Computed values

Calculations on the gas-phase ligand-exchange reaction SiF₄ + AlI₃ → SiF₃I + AlFI₂ with r²SCAN-D4//ωB97X-D3(BJ) (remark: not checked against measurements; the saddle lies below the separated products) yield an activation enthalpy at 298 K (from separated reactants, singlet path) of 36.9 kJ/mol.

Calculations on the gas-phase ligand-exchange reaction SiF(CH₃)₃ + Al(CH₃)₃ → Si(CH₃)₄ + Al(CH₃)₂F with ωB97M-V//ωB97X-D3(BJ) (remark: not checked against measurements) yield an activation enthalpy at 298 K (from separated reactants, singlet path) of 63.7 kJ/mol.

Calculations on the gas-phase reaction of Mo(N(CH₃)₂)4 with N₂H₄ to form Mo(N(CH₃)₂)3(NH₂NH) and HN(CH₃)₂ with ωB97M-V//ωB97X-D3(BJ) (remark: this method missed its lab check on activation energies) yield an activation enthalpy at 298 K (from separated reactants, singlet path) of 40.5 kJ/mol.

Calculations on the protonolysis reaction AlH₂(C₂H₅)(g) + H₂(g) → AlH₃(g) + C₂H₆(g) with CCSD(T)//ωB97X-D3(BJ) (remark: the same calculation in ωB97M-V missed its lab check on activation energies) yield an activation enthalpy at 298 K (from separated reactants, singlet path) of 106.0 kJ/mol.

Calculations on the protolysis of Ta(C5H5)(CO)4 with HCl in the gas phase, yielding TaCl(CO)₄ + CpH with r²SCAN-D4//ωB97X-D3(BJ) (remark: the same calculation in ωB97M-V missed its lab check on activation energies) yield an activation enthalpy at 298 K (from separated reactants, singlet path) of 136.8 kJ/mol.

Calculations on the gas-phase abstraction IrCl(CO)3 + CH3 → Ir(CO)3 + CH3Cl with PBE0-D3(BJ)//ωB97X-D3(BJ) (remark: the same calculation in ωB97M-V missed its lab check on activation energies; strong spin-orbit coupling is left out) yield an activation enthalpy at 298 K (from separated reactants, doublet path) of 59.0 kJ/mol.

Calculations on the protonolysis reaction ZrCl₄ + (CH₃)₃CNH₂ → Zr((CH₃)₃CNH)Cl₃ + HCl in the gas phase with r²SCAN-D4//ωB97X-D3(BJ) (remark: the same calculation in ωB97M-V missed its lab check on activation energies; the saddle lies below the separated products) yield an activation enthalpy at 298 K (from separated reactants, singlet path) of 56.6 kJ/mol.

Calculations on the protonolysis reaction W(OH)Cl₅(g) + H₂O(g) → W(OH)₂Cl₄(g) + HCl(g) with ωB97M-V//ωB97X-D3(BJ) (remark: this method missed its lab check on activation energies) yield an activation enthalpy at 298 K (from separated reactants, singlet path) of 59.4 kJ/mol.

Calculations on the gas-phase reaction Hf(N(CH3)2)3Cp + Si(NH2)4 → Hf(N(CH3)2)3(NH2) + Si(NH2)3(cyclo[CHCHCHCHCH]) (second reactant: a molecular model of an amino group; surface modeled: silicon nitride) with PW6B95-D3(BJ)//ωB97X-D3(BJ) (remark: not checked against measurements; the saddle lies below the separated products; another of the model's groups binds in the highest saddle, which may lie too low) yield an activation enthalpy at 298 K (from separated reactants, singlet path) of 72.4 kJ/mol.

Calculations on the gas-phase silylation Ti(CH3)2Cp2 + SiH4 → Ti(SiH3)(CH3)2Cp + CpH with r²SCAN-D4//ωB97X-D3(BJ) (remark: not checked against measurements; part of the path wasn't followed, so the barrier may be higher) yield an activation enthalpy at 298 K (from separated reactants, singlet path) of 200.4 kJ/mol.

With CCSD(T)//ωB97X-D3(BJ), we obtain for the protonolysis reaction TaF₅ + CH₃C(O)OH → Ta(CH₃C(O)O)F₄ + HF in the gas phase (remark: the same calculation in ωB97M-V missed its lab check on activation energies; the saddle lies below the separated products; its basis overbinds saddles with such heavy atoms, so the barrier is probably too low) an activation enthalpy at 298 K (from separated reactants, singlet path) of -27.2 kJ/mol.

With ωB97M-V//ωB97X-D3(BJ), we obtain for the gas-phase protolysis In(CH3)2I + HI → In(CH3)I2 + CH4 (remark: this method missed its lab check on activation energies) an activation enthalpy at 298 K (from separated reactants, singlet path) of 38.0 kJ/mol.

With PBE0-D3(BJ)//ωB97X-D3(BJ), we obtain for the protonolysis reaction Sn(CH₃)₄(g) + HCl(g) → Sn(CH₃)₃Cl(g) + CH₄(g) (remark: the same calculation in ωB97M-V missed its lab check on activation energies) an activation enthalpy at 298 K (from separated reactants, singlet path) of 70.6 kJ/mol.

With ωB97M-V//ωB97X-D3(BJ), we obtain for the protonolysis reaction TaCl₅(g) + HBr(g) → TaBrCl₄(g) + HCl(g) (remark: this method missed its lab check on activation energies) an activation enthalpy at 298 K (from separated reactants, singlet path) of 18.2 kJ/mol.

With PBE0-D3(BJ)//ωB97X-D3(BJ), we obtain for the gas-phase ligand-exchange reaction SiHBr₃ + BH₃ → SiH₂Br₂ + BH₂Br (remark: not checked against measurements) an activation enthalpy at 298 K (from separated reactants, singlet path) of 25.0 kJ/mol.

With CCSD(T)//ωB97X-D3(BJ), we obtain for the protonolysis reaction SiH₂(CH₃)₂(g) + H₂(g) → SiH₃CH₃(g) + CH₄(g) (remark: the same calculation in ωB97M-V missed its lab check on activation energies) an activation enthalpy at 298 K (from separated reactants, singlet path) of 306.9 kJ/mol.

With PW6B95-D3(BJ)//ωB97X-D3(BJ), we obtain for the gas-phase ligand-exchange reaction MoCl₄ + GeH₄ → MoHCl₃ + GeH₃Cl (remark: not checked against measurements) an activation enthalpy at 298 K (from separated reactants, triplet path) of 98.5 kJ/mol.

Calculations on the gas-phase oxidative addition CuCp + CH3CH2I → Cu(C2H5)CpI with PW6B95-D3(BJ)//ωB97X-D3(BJ) (remark: the same calculation in ωB97M-V missed its lab check on activation energies; backside and radical paths weren't searched) yield an activation enthalpy at 298 K (from separated reactants, singlet path) of -41.9 kJ/mol.

Calculations on the silyl-transfer reaction NbBr₅ + Si₂Cl₆ → Nb(SiCl₃)Br₄ + SiBrCl₃ in the gas phase with r²SCAN-D4//ωB97X-D3(BJ) (remark: not checked against measurements) yield an activation enthalpy at 298 K (from separated reactants, singlet path) of 179.2 kJ/mol.

With PBE0-D3(BJ)//ωB97X-D3(BJ), we obtain for the gas-phase ligand exchange Cu(P(CH3)3)(acac) + Al(CH3)3 → Cu(P(CH3)3)(CH3) + Al(acac)(CH3)2 (acac: acetylacetonate) (remark: not checked against measurements; a far lower saddle may exist) an activation enthalpy at 298 K (from separated reactants, singlet path) of -35.8 kJ/mol.

Calculations on the protonolysis reaction WO(OH)Cl₃(g) + H₂O(g) → WO(OH)₂Cl₂(g) + HCl(g) with PW6B95-D3(BJ)//ωB97X-D3(BJ) (remark: the same calculation in ωB97M-V missed its lab check on activation energies) yield an activation enthalpy at 298 K (from separated reactants, singlet path) of 1.2 kJ/mol.

With ωB97M-V//ωB97X-D3(BJ), we obtain for the gas-phase protolysis Si(NH2)3(OCH3) + NH3 → Si(NH2)4 + CH3OH (remark: this method missed its lab check on activation energies) an activation enthalpy at 298 K (from separated reactants, singlet path) of 110.9 kJ/mol.

Calculations on the gas-phase oxidative addition TaHCp2 + NH3 → TaH2(NH2)Cp2 with r²SCAN-D4//ωB97X-D3(BJ) (remark: the same calculation in ωB97M-V missed its lab check on activation energies; strong spin-orbit coupling is left out) yield an activation enthalpy at 298 K (from separated reactants, singlet path) of 17.7 kJ/mol.

With r²SCAN-D4//ωB97X-D3(BJ), we obtain for the gas-phase ligand exchange RhCl3 + Si(CH3)3(N(CH3)2) → Rh(N(CH3)2)Cl2 + SiCl(CH3)3 (remark: not checked against measurements; a ground state's spin is unsure) an activation enthalpy at 298 K (from separated reactants, triplet path) of -68.2 kJ/mol.

With PBE0-D3(BJ)//ωB97X-D3(BJ), we obtain for the gas-phase ligand-exchange reaction Si(CH₂CH₃)₂(CH₃)₂ + Zn(C₂H₅)₂ → Si(CH₂CH₃)₃(CH₃) + Zn(C₂H₅)(CH₃) (remark: not checked against measurements) an activation enthalpy at 298 K (from separated reactants, singlet path) of 204.9 kJ/mol.

Calculations on the gas-phase protolysis Rh(CH2CHCH2)(CO)2 + HBr → RhBr(CO)2 + CH3CHCH2 with ωB97M-V//ωB97X-D3(BJ) (remark: this method missed its lab check on activation energies) yield an activation enthalpy at 298 K (from separated reactants, singlet path) of 47.4 kJ/mol.

With ωB97M-V//ωB97X-D3(BJ), we obtain for the gas-phase protolysis Rh(EtCp)(chd) + HI → Rh(chd)I + EtCpH (EtCpH: 1-ethylcyclopentadiene, chd: 1,3-cyclohexadiene) (remark: this method missed its lab check on activation energies; the saddle lies below the separated products) an activation enthalpy at 298 K (from separated reactants, singlet path) of 55.7 kJ/mol.

With r²SCAN-D4//ωB97X-D3(BJ), we obtain for the gas-phase oxidative addition Rh(C₂H₄)₂(acac) + HBr -> RhH(C₂H₄)₂(acac)Br (acac = acetylacetonate) (acac: acetylacetonate) (remark: the same calculation in ωB97M-V missed its lab check on activation energies; part of the path wasn't followed, so the barrier may be higher) an activation enthalpy at 298 K (from separated reactants, singlet path) of 4.9 kJ/mol.

Calculations on the gas-phase ligand exchange Ni(CH2CHCH2)2 + GeH4 → NiH(CH2CHCH2) + GeH3CH2CHCH2 with PW6B95-D3(BJ)//ωB97X-D3(BJ) (remark: not checked against measurements; the saddle lies below the separated products) yield an activation enthalpy at 298 K (from separated reactants, singlet path) of 82.9 kJ/mol.

Calculations on the gas-phase abstraction Pt(CH3)2(cod) + Br → Pt(cyclo[CH2CH2CHCHCH2CHCHCH])(CH3)2 + HBr (cod: 1,5-cyclooctadiene) with PW6B95-D3(BJ)//ωB97X-D3(BJ) (remark: the same calculation in ωB97M-V missed its lab check on activation energies; the saddle lies below the separated products) yield an activation enthalpy at 298 K (from separated reactants, doublet path) of -14.1 kJ/mol.

Calculations on the gas-phase reaction of Nb(N(CH₃)₂)5 with N₂H₄ to form Nb(N(CH₃)₂)4(NH₂NH) and HN(CH₃)₂ with ωB97M-V//ωB97X-D3(BJ) (remark: this method missed its lab check on activation energies) yield an activation enthalpy at 298 K (from separated reactants, singlet path) of 28.2 kJ/mol.

Calculations on the gas-phase abstraction Rh(MeCp)(chd) + NH2 → Rh(cyclo[CH2CHCHCHCHCH])(MeCp) + NH3 (chd: 1,3-cyclohexadiene) with r²SCAN-D4//ωB97X-D3(BJ) (remark: the same calculation in ωB97M-V missed its lab check on activation energies) yield an activation enthalpy at 298 K (from separated reactants, doublet path) of -10.0 kJ/mol.